Ge2NY4 (I4/mmm) by HSE06 -> mean density of states in a window of roughly ±0.4 eV centred on E_F 0.543 states/eV per atom
NaCl-type ScSe, In(Sc), site fraction 1/16 by r²SCAN -> mean density of states in a window of roughly ±0.4 eV centred on E_F 0.530 states/eV per atom
FeHf2Si2 (C2/m), He(i) (q = 0), simulation box of 30 atoms by r2SCAN+SOC -> mean density of states in a window of roughly ±0.4 eV centred on E_F 0.488 states/eV per atom
γ′-Co3Ta, Ca(Ta), site fraction 1/8 by HSE06 -> mean density of states in a window of roughly ±0.4 eV centred on E_F 0.314 states/eV per atom
Au2MnPd9 (P4/mmm), Cu(Au), site fraction 1/4 by r²SCAN -> mean density of states in a window of roughly ±0.4 eV centred on E_F 0.911 states/eV per atom, largest atomic spin magnetic moment 4.277 μ_B
A15 AlNb3 by HSE06 -> mean density of states in a window of roughly ±0.4 eV centred on E_F 1.008 states/eV per atom
AuNb (Cmme), W(Nb), site fraction 1/16 by r²SCAN -> mean density of states in a window of roughly ±0.4 eV centred on E_F 0.603 states/eV per atom
CGe4Sn (Cm), In(Ge) (next to 1 C), 12.5% In-doped by HSEsol -> mean density of states in a window of roughly ±0.4 eV centred on E_F 0.130 states/eV per atom
La2RuNi3 (R-3m) by HISS+SOC -> mean density of states in a window of roughly ±0.4 eV centred on E_F 0.501 states/eV per atom
Ag4Al5 (P-1), Pd(Ag) (site 1 of 2), site fraction 1/16 by r2SCAN+D3(BJ)-ATM -> mean density of states in a window of roughly ±0.4 eV centred on E_F 0.307 states/eV per atom
Ba3NaO9Ru2 (P-3m1), C(i) (q = 0), simulation box of 30 atoms by rMS-RPBEl -> mean density of states in a window of roughly ±0.4 eV centred on E_F 0.495 states/eV per atom
Ca3Cu2Ge6Pd4Sr (Cm) by HSE06 -> mean density of states in a window of roughly ±0.4 eV centred on E_F 0.392 states/eV per atom, ΔE_mix vs. Amm2 Ca2Pd2CuGe3 and Amm2 Sr2Pd2CuGe3 -0.246 meV per atom
As3GePd4Sr2 (C222), La(Sr), site fraction 1/6 by r2SCAN+rVV10 -> mean density of states in a window of roughly ±0.4 eV centred on E_F 0.481 states/eV per atom
rock salt CTh, P(C), site fraction 1/16 by HISS -> mean density of states in a window of roughly ±0.4 eV centred on E_F 0.161 states/eV per atom
CaY2HfAs4 (P2/m), Sc substituting for Hf, 1 in 4 by GGA-PBEsol -> mean density of states in a window of roughly ±0.4 eV centred on E_F 0.214 states/eV per atom
Au8Ge (I4/mmm) by r²SCAN -> mean density of states in a window of roughly ±0.4 eV centred on E_F 0.319 states/eV per atom
Mo2Nb3Ta3 (R-3m) by HSE06 -> mean density of states in a window of roughly ±0.4 eV centred on E_F 0.940 states/eV per atom, highest Γ-point phonon frequency of the simulation cell 227.0 1/cm, ΔE_mix vs. Im-3m Ta3Mo5 and Im-3m Ta3Nb5 33.30 meV per atom
Cu2SnTe3 (Cm) by SCAN+rVV10 -> mean density of states in a window of roughly ±0.4 eV centred on E_F 0.188 states/eV per atom
USi3 (Pm-3m), Y substituting for U, 1 in 8 by HISS -> mean density of states in a window of roughly ±0.4 eV centred on E_F 0.392 states/eV per atom
MoV3W3 (P-1), Fe(Mo), site fraction 1/4 by BEEF-vdW -> mean density of states in a window of roughly ±0.4 eV centred on E_F 0.714 states/eV per atom
Bi3Mg4 (I-43d), V(Bi) (q = 0), simulation box of 28 atoms by HSE06 -> mean density of states in a window of roughly ±0.4 eV centred on E_F 0.261 states/eV per atom
C4Hf2NbTa (I4/mmm) by rev-vdW-DF2 -> mean density of states in a window of roughly ±0.4 eV centred on E_F 0.282 states/eV per atom
FeGa2Ni (P4/mmm), Al(Ga), site fraction 1/16 by HSEsol -> mean density of states in a window of roughly ±0.4 eV centred on E_F 0.179 states/eV per atom
Pd2Ta (Immm) by mBEEF -> mean density of states in a window of roughly ±0.4 eV centred on E_F 0.565 states/eV per atom